We ran r2SCAN+D3(BJ) on TiPt2Se6 [P-3m1] (at 8 GPa) (remark: without LO-TO splitting) and found that its highest Γ-point phonon frequency is 322 cm^-1.
When RbTaO3 [Pm-3m] is calculated with DFT (PBEsol), the mean electronic dielectric constant ε∞ is 5.731, the directionally averaged long-wavelength refractive index is 2.394 and the birefringence Δn (ne − no) is 0.000.
We ran r2SCAN+rVV10 on Pt6InGe [P4/mmm, tetragonal] (remark: doubtful: it includes the strain energy of another functional's geometry) and found that its ΔHf is -0.36 eV/atom.
We ran r2SCAN meta-GGA on BaAu2O2 [I41/amd, tetragonal] and found that its lowest optical-branch frequency at the BZ center (negative for an imaginary mode) is 27.50 cm^-1.
When SrHgSn [P63mc] (+1% uniaxial strain along [0001]) is calculated with r2SCAN meta-GGA, the lowest optical-branch frequency at the BZ center (negative for an imaginary mode) is 44.17 cm^-1.
When YIrAl [P-62m, hexagonal] is calculated with DFT (PBEsol), the ρ(300 K) is 74.4 μΩ·cm.
When Mn3Si (trimanganese silicide) [Pm-3n, cubic] is calculated with WC, the magnetic moment per atom is 0.35 μ_B/atom.
We ran HSE06 hybrid DFT on RbKZn2Sb2 [P-3m1, trigonal] (remark: doubtful: two programs disagree under PBEsol) and found that its unit-cell edge length c is 11.01 Å.
We ran PET-OMat-S (machine-learned potential) on FeGa2Se4 [I-4, tetragonal] and found that its bulk modulus B0 is 36 GPa.
When Ta2WMoN4 [P3m1, trigonal] is calculated with r2SCAN meta-GGA, the mean density of states in a window of roughly ±0.2 eV centred on EF is 0.306 states/eV per atom.
When Ta2Nb [I4/mmm, tetragonal] is calculated with BEEF-vdW, the lowest optical-branch frequency at the BZ center (negative for an imaginary mode) is 133.6 cm^-1.
When HgZnSSe [P3m1] (+3% biaxial strain in the (0001) plane, other dimensions held) is calculated with HSE06 hybrid DFT, the theoretical band gap Eg is 0.76 eV.
When GdOF (gadolinium oxide fluoride) [R-3m, rhombohedral] is calculated with r2SCAN meta-GGA, the theoretical band gap Eg is 4.72 eV.
When CdZnSi2Sb3P [P1, triclinic] is calculated with r2SCAN+SOC, the ΔHf is -0.05 eV/atom.
When GaAl4P2N3 [C2, monoclinic] is calculated with LMBJ (remark: doubtful), the orientationally averaged effective hole mass (harmonic average) is 2.337 m0.
We ran vdW-DF-C09 on Cs2MgI2Br2 [I4/mmm, tetragonal] and found that its mean atomic volume is 38.8 A^3/atom.
When NbSi4C5 [I-4m2, tetragonal] is calculated with r2SCAN meta-GGA, the crystal density is 3.962 g cm⁻³, the nearest-neighbor distance averaged over all atoms is 1.915 Å, the lattice parameter a is 3.125 Å, the unit-cell edge length c is 22.78 Å and the average of the 4 shortest interatomic distances from the Nb site is 2.079 Å.
We ran vdW-DF3-opt2 on NiCu2 [C2/m, monoclinic] (constrained to the PtCu2 lattice) (remark: doubtful: the average over energy may be far from the value at the Fermi level itself, and can even change the other way) and found that its mean density of states in a window of roughly ±0.2 eV centred on EF is 0.908 states/eV per atom.
When BaSnZnSb2 [Cmc21, orthorhombic] is calculated with BEEF-vdW, the mean density of states in a window of roughly ±0.2 eV centred on EF is 0.115 states/eV per atom.
We ran DFT (PBEsol) on Ga6P3Sb2As [Cm] and found that its Voigt–Reuss–Hill shear modulus is 41.70 GPa, its E_Hill is 104.0 GPa, its frequency of the highest optical mode at Γ in the computed cell is 357.2 cm^-1, its excess enthalpy over a mechanical mixture of Cm Ga2PAs and Cm Ga2PSb is 2.706 meV per atom, its Voigt-Reuss-Hill Poisson ratio ν_VRH is 0.247 and its theoretical Vickers hardness (Hv, empirical model) is 6.297 GPa.
We ran HSE06+D3(BJ) on AsOF [Pna21, orthorhombic] and found that its lowest optical-branch frequency at the BZ center (negative for an imaginary mode) is 49.91 cm^-1.
We ran HSE06 hybrid DFT on NaAgHgGeSSe3 [P1, triclinic] (biaxially strained by +2% in the (010) plane, cell otherwise fixed) and found that its nearest-neighbor distance averaged over all atoms is 2.457 Å, its smallest first-neighbour distance of sulfur is 2.238 Å and its largest S–ligand distance in the first coordination shell is 2.736 Å.
We ran r2SCAN+D3(BJ)-ATM+SOC on In6P3AsSb2 [P3m1, trigonal] (-1.5% uniaxial deformation along [1-100], cell otherwise fixed) and found that its ΔE vs. the undeformed cell is 2.032 meV per atom and its uniaxial stress (+ tensile, − compressive) is -1.521 GPa.
We ran DFT (PBEsol) on Sr2InSbO6 [C2/m] and found that its Voigt–Reuss–Hill shear modulus is 58.95 GPa, its E_Hill is 155.9 GPa, its Voigt-Reuss-Hill Poisson ratio ν_VRH is 0.323, its polycrystalline longitudinal sound velocity is 5.982 km/s and its S-wave velocity of the polycrystalline material is 3.061 km/s.
When SrMgO2 [P4/nmm] is calculated with AM05, the lowest optical-branch frequency at the BZ center (negative for an imaginary mode) is 68.82 cm^-1, the mean electronic dielectric constant ε∞ is 3.635, the directionally averaged long-wavelength refractive index is 1.907 and the birefringence Δn (ne − no) is 0.072.
We ran GFN1-xTB (tight binding) on Ga5P3As2 [Imm2] and found that its mean atomic volume is 23.1 A^3/atom.
When Pt3In [Cmmm, orthorhombic] is calculated with DFT-LDA, the mean density of states in a window of roughly ±0.2 eV centred on EF is 0.636 states/eV per atom, the average Fermi velocity is 4.224 10⁵ m/s and the relative total energy (Pm-3m phase taken as zero) is 86.15 meV per atom.
When Cd6ZnS7 [R3m, rhombohedral] is calculated with HSE06 hybrid DFT, the mean atomic volume is 24.7 A^3/atom.
When NbRuIrCo [Pmmm, orthorhombic] (-0.8% (001) biaxial strain) is calculated with HSE03+SOC, the theoretical band gap Eg is 0.00 eV.
We ran HSE06 hybrid DFT on MgGeP2O8 [C2/m, monoclinic] (+2% uniaxial deformation along [001], cell otherwise fixed) and found that its theoretical minimum direct band gap is 5.633 eV.
When Mo2SSe2Te [R3m, rhombohedral] (-1.2% (0001) biaxial strain) is calculated with MACE-MPA-0+D3(BJ) (machine-learned potential), the mean atomic volume is 19.9 A^3/atom.
We ran DFT (PBEsol) on Sr2HfSnO6 [C2/m, monoclinic] and found that its mean atomic volume is 13.4 A^3/atom.